Calculated properties

At the r2SCAN+rVV10 level, orthorhombic CrGeTeO8 (C2221) shows a formation energy from the elements of -1.43 eV per atom.
According to DFT (r2SCAN), La2HfO5 (Pnma) has a formation energy from the elements of -3.79 eV per atom.
According to DFT (r2SCAN), orthorhombic ordered Cd0.5Zn0.5Se0.5S0.5 (P222) has a formation energy from the elements of -0.83 eV per atom.
At the DFT (r2SCAN) level, rhombohedral LiHoS2 (R-3m) shows a formation energy from the elements of -2.13 eV per atom.